Calculated properties

KAgO2 in Cmcm | HSE06 | calculated bandgap energy 2.64 eV
ordered K2Hf0.5Ti0.5O3 in Cm | DD-r2SCANH with spin-orbit coupling | calculated bandgap energy 7.19 eV
Mg5ScAl7Si5N18 in P1 | HSE06 | calculated bandgap energy 5.21 eV
SnAs2S in P2_1/m | HSE06 | calculated bandgap energy 0.46 eV
Na3DyCl6 in P21/c | r2SCAN+rVV10 (remark: 4f levels left out) | calculated bandgap energy 5.88 eV
beta-HfNBr | HSE06 | calculated bandgap energy 2.78 eV
CuCNO in Cmcm | HSE06 | calculated bandgap energy 3.02 eV
zinc-blende AlAs in F-43m | HSE06 | calculated bandgap energy 2.09 eV [measured: band gap 2.16 eV (298 K)]
Ca6Ti5GeO18 in P2_1/c | HSE06 | calculated bandgap energy 4.14 eV
NaReN3 in P1 | PBEsol | calculated bandgap energy 0.06 eV
LuTeCl in Pmmn | r2SCAN+D4 | calculated bandgap energy 1.45 eV
Na2H(OH) in P21/m | r2SCAN+rVV10 | calculated bandgap energy 3.91 eV
WOBr3 in C2/m | HSE06 | calculated bandgap energy 1.28 eV
Li7B2 in P-3m1 | r2SCAN | calculated bandgap energy 0.00 eV
VO(OH)2 in Cmcm | r2SCAN+D4 | calculated bandgap energy 0.24 eV
PtRhSeBr5 in P-1 | HSE06 | calculated bandgap energy 1.70 eV